Relaxed structures from a DFT study of the aqueous equilibrium [Cu(NH2OH)2]⁺ + NH2OH ⇌ [Cu(NH2OH)3]⁺; ligand, in any protonation state: hydroxylamine

They can include metastable forms and fragments. Learned potentials proposed many of the starting structures.

A dissolved species (1 Cu, 9 H, 3 N and 3 O atoms, charge +1, singlet), relaxed in B3LYP-D4 in a continuum of water:
16
pbc="F F F"
Cu -0.101 1.298 -0.387
N 0.006 0.676 -2.224
O -0.404 -0.687 -2.322
H -0.602 1.206 -2.857
H 0.951 0.732 -2.621
N -0.367 1.751 1.483
O -0.846 0.624 2.216
H 0.489 2.069 1.953
H -1.06 2.496 1.615
N 0.688 -1.837 0.603
O -0.469 -1.138 0.283
H 1.207 -1.384 1.373
H 0.474 -2.803 0.9
H -0.506 -0.975 -1.366
H 1.332 -1.897 -0.204
H -0.792 -0.131 1.557

A dissolved species (1 Cu, 9 H, 3 N and 3 O atoms, charge +1, singlet), relaxed in B3LYP-D4 in a continuum of water:
16
pbc="F F F"
Cu -1.272 0.289 0.397
N -1.817 0.029 -1.449
O -0.719 0.225 -2.338
H -2.189 -0.91 -1.637
H -2.546 0.688 -1.743
N -0.55 0.678 2.158
O 0.84 0.992 2.08
H -1.002 1.486 2.6
H -0.642 -0.1 2.82
N 1.773 -0.942 -0.458
O 1.137 0.293 -0.45
H 1.948 -1.285 0.501
H 2.685 -0.892 -0.939
H 0.072 0.31 -1.726
H 1.075 0.799 1.123
H 1.207 -1.66 -0.939

A dissolved species (1 Cu, 9 H, 3 N and 3 O atoms, charge +1, singlet), relaxed in B3LYP-D4 in a continuum of water:
16
pbc="F F F"
Cu -0.322 -0.025 0.367
N 1.44 0.399 -0.644
O 1.221 0.325 -2.052
H 1.836 1.325 -0.446
H 2.161 -0.291 -0.402
N -1.537 -1.001 -0.961
O -1.024 -1.274 -2.269
H -1.803 -1.915 -0.581
H -2.417 -0.494 -1.104
N -0.647 0.447 2.283
O 0.393 1.094 3.029
H -0.884 -0.392 2.826
H -1.459 1.069 2.364
H 2.086 0.331 -2.502
H -0.183 -0.769 -2.321
H 1.14 1.172 2.414

A dissolved species with 12 outer waters (1 Cu, 33 H, 3 N and 15 O atoms, charge +1, singlet), relaxed in B3LYP-D4 in a continuum of water:
52
pbc="F F F"
Cu -0.1 -1.009 1.784
N 1.4 -1.058 0.332
O 0.842 -1.065 -0.982
H 1.983 -0.219 0.405
H 2.037 -1.86 0.397
N -1.772 -1.691 0.879
O -1.666 -2.094 -0.495
H -2.181 -2.5 1.355
H -2.48 -0.939 0.912
N 0.338 -0.047 3.473
O 1.462 0.846 3.406
H 0.463 -0.615 4.318
H -0.46 0.576 3.658
H 1.601 -0.856 -1.61
H -0.787 -1.771 -0.798
H 2.21 0.328 2.997
O -2.063 1.76 3.058
H -2.547 2.45 3.535
H -2.718 1.358 2.436
O -3.625 0.666 1.129
H -3.402 1.081 0.26
H -4.43 0.133 0.946
O 2.959 -0.202 -2.244
H 3.343 -0.609 -3.058
H 2.661 0.712 -2.485
O -2.976 1.579 -1.389
H -1.991 1.564 -1.322
H -3.224 0.705 -1.759
O -3.777 -1.071 -1.93
H -3.002 -1.503 -1.497
H -3.899 -1.529 -2.775
O 4.589 0.18 -0.031
H 4.045 0.002 -0.836
H 5.451 -0.222 -0.213
O 1.927 2.308 -2.557
H 1.103 2.128 -2.039
H 1.623 2.563 -3.441
O -0.233 1.551 -1.033
H 0.021 0.604 -1.024
H -0.09 1.868 -0.103
O 0.108 2.517 1.495
H 0.784 2.049 2.027
H -0.721 2.351 2.002
O 3.637 -0.424 2.47
H 3.607 -1.39 2.542
H 3.977 -0.241 1.558
O -5.676 -0.923 0.086
H -5.081 -1.077 -0.685
H -5.804 -1.798 0.484
O 4.049 -1.352 -4.494
H 4.942 -1.697 -4.337
H 3.544 -2.119 -4.807

A dissolved species with 12 outer waters (1 Cu, 35 H, 3 N and 16 O atoms, charge +1, singlet), relaxed in B3LYP-D4 in a continuum of water:
55
pbc="F F F"
Cu -1.101 -1.24 1.585
N 0.949 -1.176 0.771
O 0.778 -0.452 -0.452
H 1.623 -0.656 1.348
H 1.372 -2.078 0.527
N -1.95 -2.176 0.047
O -1.382 -1.877 -1.243
H -1.83 -3.194 0.168
H -2.959 -1.992 -0.055
N -1.069 -0.203 3.282
O -0.421 1.068 3.17
H -0.535 -0.709 3.996
H -1.988 -0.021 3.698
H 1.674 -0.383 -0.898
H -0.609 -1.283 -1.07
H -0.535 1.338 2.21
O -0.571 1.701 0.614
H -0.056 1.029 0.112
H -1.459 1.757 0.164
O 0.36 4.155 -0.062
H 0.06 3.264 0.26
H 0.216 4.759 0.683
O 3.89 1.449 0.583
H 3.583 2.324 0.241
H 3.31 1.244 1.35
O 0.588 -4.042 -1.566
H 1.467 -3.666 -1.321
H -0.011 -3.276 -1.636
O 3.078 3.88 -0.445
H 2.102 3.997 -0.342
H 3.235 3.917 -1.401
O -1.801 4.363 -1.825
H -1.478 4.271 -2.735
H -0.989 4.368 -1.265
O -4.832 -1.338 -0.379
H -5.392 -2.049 -0.723
H -4.46 -0.9 -1.176
O -2.893 2.062 -0.685
H -2.592 2.85 -1.193
H -3.021 1.345 -1.346
O -3.263 -0.147 -2.335
H -2.531 -0.773 -2.136
H -3.36 -0.137 -3.299
O 3.128 -3.106 -0.954
H 3.258 -2.134 -1.043
H 3.438 -3.321 -0.061
O -1.007 -5.035 0.449
H -0.329 -4.761 -0.216
H -0.547 -5.003 1.301
O 2.327 0.66 2.76
H 1.397 0.848 3.016
H 2.795 0.472 3.587
O 3.274 -0.343 -1.286
H 3.58 0.336 -0.614
H 3.49 0.015 -2.16
